DFT results

According to LC-ωPBE-D3(BJ)/SMD//B3LYP-D4, the aqueous cleavage of the Sn-O bond of Sn(OH)3-OSi(OH)3 (a cluster model of a silicate of Sn) by water (3 further explicit waters, in pure water, hydrolysis) (remark: this method missed its lab check; rough, as its top isn't a saddle; the metal has fewer neighbors than in many solids, so may react far more easily than its film; the metal may hold too few waters; ωB97M-V's barriers on metals are below measured ones; forms with a further bridge, which can be much lower, were left out) has a ΔG‡(25 °C, largest rise from reactants or any earlier minimum) of 46.0 kJ mol⁻¹ and a log10 of the reaction rate per bond in 1/s from the Eyring equation for pure water at 25 °C of 4.7. According to optB88-vdW//r²SCAN+rVV10, the reaction O-H* + IMe → O* and (IMe·H)* (IMe = 1,3-dimethylimidazol-2-ylidene) on methylated amorphous SiO2 (a model of SiOCH), with 2.8 Si-CH3 and 1.4 OH per nm² (1.45 nm² cell) (remark: r2SCAN+rVV10 missed its lab check on barriers; one patch of a glass that a learned potential made; the slab may have a lower form) has an activation energy Ea referenced to the adsorbed state of -0.01 eV and an apparent activation energy relative to the separated reactants of -1.44 eV. At the transition-state theory on RPBE//r²SCAN+rVV10 level, the reaction SiH2Cl* → SiHCl* + H* (decomposition of an adsorbed fragment; the group's H moves to a surface Si atom that is three or more bonds from its site, and its Si atom bonds to a surface Ge atom that is two bonds from its site) at the two atoms of one dimer (Si-SiH2Cl and Si-Cl) on otherwise clean Si(001)-2×1 in which one Ge atom sits in the nearest like top site that has no bond to the site (2.36 nm² cell) (remark: r2SCAN+rVV10 missed its lab check on barriers; a bare dimer is flat rather than buckled in some state; a spin crossing wasn't calculated; a structure isn't fully relaxed) shows a log10 of k in 1/s for the activated step at a temperature of 400 °C of 5.6, a log10 of k in 1/s for the activated step at a temperature of 600 °C of 7.3, a log10 of k in 1/s for the activated step at a temperature of 800 °C of 8.4 and a log10 of k in 1/s for the activated step at a temperature of 1000 °C of 9.1. At the r²SCAN+rVV10 level, a suspended 5-cation-layer-thick membrane cut parallel to the (110) plane of polar orthorhombic HfO2 (Pmn2_1) (indexed on a 3.4 × 5.1 × 3.8 Å cell, with 4 H2O taken up on each face per 47 Å² cell) (remark: not checked against measurements) shows a d_1,2 (cation layers numbered from the surface, mean of both surfaces) of 2.822 angstrom and a d_2,3 (cation layers numbered from the surface, mean of both surfaces) of 2.841 angstrom. At the r²SCAN+rVV10 level, a ferroelectric o-phase (Pca21) Hf0.5Zr0.5O2 (001) layer between two grounded C-terminated TaC (111) contacts (8 cation planes thick, ordered alloy, rock-salt TaC strained to fit the film, single domain, polarization counted from cubic fluorite, at the interface that the polarization points away from) (remark: not checked against measurements; an electrode reconstructed; an interface reacted) shows a N_contacts/A for Hf(film)–Ta(electrode) of 10.1 per nm², a length of the shortest contact between hafnium in the film and tantalum in the electrode of 3.39 angstrom, an average Hf–Ta contact length (Hf in the film, Ta in the electrode) of 3.81 angstrom, a N_contacts/A for Zr(film)–Ta(electrode) of 11.4 per nm², a length of the shortest contact between zirconium in the film and tantalum in the electrode of 3.57 angstrom and an average Zr–Ta contact length (Zr in the film, Ta in the electrode) of 3.77 angstrom. According to hybrid DFT (HSE06), a boron atom occupying an yttrium lattice site in yttrium aluminum garnet (Al5Y3O12) (remark: a charge may not be stable; the host's gap may be too narrow) has a transition level ε(+/3+) measured from the VBM of 0.17 eV and a transition level ε(+/3+) measured down from the CBM of 6.12 eV. According to B3LYP-D4/C-PCM, the second transition state in the aqueous cleavage of the Si-O bond of Si(CH2NH2)(OH)2-OSiH3 (a cluster model of a low-k film or a silane's monolayer) by F⁻ (3 further explicit waters, etchant at 1 mol/L, associative path; at this point: Si-O breaks) has a length of the Si–O bond to the leaving group of 2.335 angstrom and an abs(ν_imag) of 173 cm^-1. At the LAK on r²SCAN geometries level, the nearest metal to an H on metal at interstitial H (charge -1) in a-InGaZnO (In:Ga:Zn = 3:1:1) (remark: such values missed their lab check; a learned potential made the glass; some sites include a lasting rearrangement of the glass; most sites probably have a lower form) shows a zinc-67 quadrupolar coupling magnitude C_Q averaged across 4 sites where the atom is zinc of 16.7 MHz, a lower end of the range of ⁶⁷Zn C_Q magnitudes across 4 sites occupied by zinc of 12.8 MHz, a maximum absolute nuclear quadrupole coupling constant C_Q of zinc-67 among 4 sites where that atom is zinc of 20.9 MHz and a site-to-site variation in the absolute ⁶⁷Zn quadrupole coupling constant C_Q (1σ, 4 zinc sites) of 4.1 MHz. At the PBEsol + non-self-consistent spin-orbit coupling on rescaled r²SCAN geometries level, an unsupported 0.62-nm-thick nanosheet with (110) faces, made of RuSi (Pm-3m, No. 221) (3 atomic layers, 300 K, current along [1-10]) (remark: not checked against measurements) shows a width-normalized ballistic conductance at ΔEF = -0.2 eV of 6.81 G₀/nm, a width-normalized ballistic conductance at ΔEF = -0.1 eV of 6.65 G₀/nm, a width-normalized ballistic conductance at ΔEF = +0.1 eV of 5.74 G₀/nm and a width-normalized ballistic conductance at ΔEF = +0.2 eV of 5.11 G₀/nm. According to r²SCAN+rVV10, the reaction MoCl5 → MoCl4* + Cl* at a full inhibitor layer of CF3COOH (bound by CF3COOH → C2O2F3* + ½ H2; 5.6 per nm²), less one molecule per cell, on clean TiN (100) facet (1.78 nm² cell) has an atoms-in-molecules (AIM) charge of the reacting Ti atom at the transition state of 1.98 e, an atoms-in-molecules (AIM) charge of the reacting Mo atom at the transition state of 1.87 e and an atoms-in-molecules (AIM) charge of the reacting Cl atom at the transition state of -0.61 e. According to PW6B95-D3(BJ)//ωB97X-D3(BJ), the gas-phase protolysis RhCp(CO)2 + HI → RhI(CO)2 + CpH (remark: the same calculation in ωB97M-V missed its lab check on activation energies) has an enthalpy of the singlet transition state relative to the separated reactants at 298 K of 83.3 kJ mol⁻¹. At the ωB97X-D3(BJ) level, the gas-phase formation of GeCl3SiH3 and HCl from GeCl4 and SiH4 by silylation shows a Ge–Cl bond distance (reacting bond, first reactant) of 2.11 angstrom, a Mayer's bond order for the reacting germanium-chlorine bond in the first-listed reactant of 1.12, a Ge partial charge in the first reactant (Hirshfeld scheme) of 0.42 e, a reacting H-Si bond distance in reactant 2 of 1.48 angstrom and a H–Si Mayer bond order in the second reactant (reacting bond) of 0.96. At the r²SCAN+rVV10 level, polar orthorhombic (Pca21) HfO2 with Sc on 6.25% of the cation sites and W on 3.12% of the cation sites (stress-free, one quasi-random Hf29Sc2WO64 cell, single domain, axis 1 the long one and 3 along the polarization as counted from fluorite) (remark: not checked against measurements) shows an elastic tensor component C11 of 389 GPa, an elastic tensor component C22 of 407 GPa, an elastic tensor component C33 of 398 GPa, an elastic tensor component C23 of 130 GPa, an elastic tensor component C13 of 111 GPa and an elastic tensor component C12 of 148 GPa. At the DFT-PBEsol level, the coincidence interface of RuAl(110) with Ti(0001) (matched at 10:18 surface cells, rotated by 5.3°, Ti strained by -2.2% and -4.2%) (remark: not checked against measurements; an idealized interface; the partner is strained, as a thick film wouldn't be) shows an energy per unit area to cleave the RuAl just behind its interfacial layer of 4.37 J m-2. According to CCSD(T)//ωB97X-D3(BJ), the gas-phase ion-pair dissociation e⁻ + HfHCl → HfH⁺ + Cl⁻ + e⁻ (remark: not checked against measurements) has a thermochemical threshold Eth(0 K) of 8.46 eV. According to DFT (r2SCAN), fluorine substituting for oxygen in amorphous indium gallium zinc oxide (In:Ga:Zn = 1:4:1) (at an O site originally bonded to Ga at 1.88 Å, Ga at 1.89 Å, Ga at 2.00 Å) (remark: a learned potential made the glass; not checked against measurements; one site in one model; may include the glass's own relaxation; the ion has left its site, so it's more like an interstitial near a neutral vacancy; includes a lasting rearrangement of the glass) has a transition level ε(-/+) measured down from the CBM of -0.69 eV.